CH₂CH₂OH/Rh(111)
functional: rev-vdW-DF2
remark: this method missed its lab check
formation energy (gas-phase references: CH₄, H₂O, H₂): 1.39 eV

bimolecular gas-phase addition step SiH₄ + WOCl₄ → WH(SiH₃O)Cl₄
functional: CCSD(T)//ωB97X-D3(BJ)
remark: not checked against measurements
298 K reaction enthalpy: 16.6 kJ mol⁻¹

reaction MoF* + H* → Mo* + HF* on Mo/N-terminated β-Mo2N(001)
functional: optB88-vdW//rev-vdW-DF2
remark: this method puts whole depositions too far uphill
energy change of the surface reaction, each species adsorbed on its own: 2.13 eV

bare CoSi2(111), ending in a Si-Co-Si trilayer, C atom (bonded to 3 H and C; C-C 1.52 Å) of intact adsorbed acetylacetone (enol), coverage 0.91 per nm²
functional: r2SCAN+rVV10
minimum bond distance r_min(C–H): 1.09 angstrom
longest C–H bond: 1.10 angstrom
z coordinate relative to the highest non-hydrogen atom of the slab without adsorbate: 2.5 angstrom

C (space group Fd-3m), Cd on C's site
functional: r2SCAN with HSE06 band edges
lowest thermodynamically stable charge state: -2 e

gas-phase dissociative electron attachment e⁻ + WF5(NEtMe) → WF4(NEtMe)⁻ + F
functional: B2GP-PLYP-D3(BJ)//ωB97X-D3(BJ)
remark: not checked against measurements
minimum energy thermochemically required for the reaction at 0 K: 3.20 eV

F-atom loss on electron ionization of gaseous SnF₂Cl₂ (products: SnFCl₂⁺ + F + 2 e⁻)
functional: CCSD(T)//ωB97X-D3(BJ)
remark: not checked against measurements
minimum energy thermochemically required for the reaction at 0 K: 13.73 eV

nickel monosilicide (space group Pnma), MnP prototype, b < a < c setting, pure shear stress on (001) along [010], other strains free to relax
functional: DFT-r2SCAN
interatomic distance of the Ni-Ni neighbours stretched most by the load at 0% strain in shear: 2.686 angstrom
interatomic distance of the Ni-Ni neighbours stretched most by the load at 1.4% strain in shear: 2.709 angstrom
interatomic distance of the Ni-Ni neighbours stretched most by the load at 3.5% strain in shear: 2.748 angstrom
interatomic distance of the Ni-Ni neighbours stretched most by the load at 7% strain in shear: 2.843 angstrom
interatomic distance of the Ni-Ni neighbours stretched most by the load at 8.8% strain in shear: 2.903 angstrom
interatomic distance of the Ni-Ni neighbours stretched most by the load at 9.9% strain in shear: 2.956 angstrom